Computed values

[r2SCAN meta-GGA] cubic elpasolite Rb2NaHoF6 (remark: has imaginary modes; without LO-TO splitting): highest phonon wavenumber at q = 0 (without LO–TO splitting) = 512 cm⁻¹
[r2SCAN meta-GGA] Ba5 Br1 O15 Re3 (P6_3cm, No. 185) (remark: without LO-TO splitting): highest phonon wavenumber at q = 0 (without LO–TO splitting) = 936 cm⁻¹
[r2SCAN meta-GGA] orthorhombic MnAl6 (remark: without LO-TO splitting): highest phonon wavenumber at q = 0 (without LO–TO splitting) = 447 cm⁻¹
[r2SCAN meta-GGA] Ag1 Cu2 P1 S4 (Pmn2_1, No. 31) (remark: without LO-TO splitting): highest phonon wavenumber at q = 0 (without LO–TO splitting) = 501 cm⁻¹
[r2SCAN meta-GGA] double perovskite LiSr2ReO6 (Fm-3m, No. 225) (remark: has imaginary modes; without LO-TO splitting): highest phonon wavenumber at q = 0 (without LO–TO splitting) = 852 cm⁻¹
[r2SCAN meta-GGA] Ag2 C1 O3 (C2/c, No. 15) (remark: has imaginary modes; without LO-TO splitting): highest phonon wavenumber at q = 0 (without LO–TO splitting) = 1399 cm⁻¹
[r2SCAN+U] tetragonal Ca3Mn2Ge3O12 garnet (remark: without LO-TO splitting): highest phonon wavenumber at q = 0 (without LO–TO splitting) = 815 cm⁻¹
[r2SCAN meta-GGA] La1 O1 Se2 Te1 (P4/nmm, No. 129) (remark: without LO-TO splitting): highest phonon wavenumber at q = 0 (without LO–TO splitting) = 444 cm⁻¹
[r2SCAN meta-GGA] Bi2O3 (P21/c) (remark: without LO-TO splitting): highest phonon wavenumber at q = 0 (without LO–TO splitting) = 603 cm⁻¹
[r2SCAN meta-GGA] α-CsSO2F (Pnma) (remark: without LO-TO splitting): highest phonon wavenumber at q = 0 (without LO–TO splitting) = 1182 cm⁻¹
[r2SCAN meta-GGA] As2 Hf1 O7 (C2/c, No. 15) (remark: without LO-TO splitting): highest phonon wavenumber at q = 0 (without LO–TO splitting) = 1025 cm⁻¹
[r2SCAN+rVV10] Ba2 Ga1 La1 Se5 (P-1, No. 2) (remark: without LO-TO splitting): highest phonon wavenumber at q = 0 (without LO–TO splitting) = 272 cm⁻¹
[r2SCAN meta-GGA] Al1 Fe2 Ge1 (P4/mmm, No. 123) (remark: has imaginary modes; without LO-TO splitting): highest phonon wavenumber at q = 0 (without LO–TO splitting) = 347 cm⁻¹
[r2SCAN meta-GGA] O6 Sc1 Sr2 Zr1 (C2/m, No. 12) (remark: has imaginary modes; without LO-TO splitting): highest phonon wavenumber at q = 0 (without LO–TO splitting) = 750 cm⁻¹
[r2SCAN+rVV10] I3 Tl1 (Pnma, No. 62) (remark: without LO-TO splitting): highest phonon wavenumber at q = 0 (without LO–TO splitting) = 154 cm⁻¹
[r2SCAN meta-GGA] Ba3 Lu1 O9 Ru2 (P6_3/mmc, No. 194) (remark: without LO-TO splitting): highest phonon wavenumber at q = 0 (without LO–TO splitting) = 785 cm⁻¹
[r2SCAN+U] In1 Mo1 O4 (P-3m1, No. 164) (remark: without LO-TO splitting): highest phonon wavenumber at q = 0 (without LO–TO splitting) = 978 cm⁻¹
[r2SCAN+U] Co1 Ga2 O4 (Imma, No. 74) (remark: without LO-TO splitting): highest phonon wavenumber at q = 0 (without LO–TO splitting) = 714 cm⁻¹
[r2SCAN meta-GGA] CsInP2O7 (P21/c) (remark: without LO-TO splitting): highest phonon wavenumber at q = 0 (without LO–TO splitting) = 1237 cm⁻¹
[r2SCAN+rVV10] In1 Se3 Si1 (P-31m, No. 162) (remark: without LO-TO splitting): highest phonon wavenumber at q = 0 (without LO–TO splitting) = 544 cm⁻¹
[r2SCAN meta-GGA] Ag2 Cu1 F6 Zn1 (P2_1/c, No. 14) (remark: without LO-TO splitting): highest phonon wavenumber at q = 0 (without LO–TO splitting) = 513 cm⁻¹
[r2SCAN meta-GGA] Cu1 Eu1 F1 S1 (P4/nmm, No. 129) (remark: without LO-TO splitting): highest phonon wavenumber at q = 0 (without LO–TO splitting) = 323 cm⁻¹
[r2SCAN+rVV10] B1 BaTe (remark: without LO-TO splitting): highest phonon wavenumber at q = 0 (without LO–TO splitting) = 98 cm⁻¹
[r2SCAN meta-GGA] Cd3 S4 Zn1 (P-43m, No. 215) (remark: without LO-TO splitting): highest phonon wavenumber at q = 0 (without LO–TO splitting) = 299 cm⁻¹